Formula; Functional; Remark; Log10 of the forward rate constant in s⁻¹ (200 °C); Log10 of the forward rate constant in s⁻¹ (300 °C); Log10 of the forward rate constant in s⁻¹ (400 °C); Log10 of the backward rate constant in s⁻¹ (300 °C, per site at unit coverages)
the reaction RhO(MeCp)* → RhO* + (MeCp)* on Rh(111); harmonic transition-state theory on optB88-vdW//rev-vdW-DF2; "the same calculation in rev-vdW-DF2 missed its lab check on barriers; close to its periodic image, so may depend on the cell's size; DFT didn't follow the whole path"; 4.3; 5.6; 6.5; 8.1
elementary step CH3CH(CH2)NC(CH3)NC(CH2)CH3* + * → CH3C(CH2)NC(CH3)N* + CH3CHCH2* on Cu(111); harmonic transition-state theory on RPBE//rev-vdW-DF2; -; 0.6; 2.9; 4.6; 0.0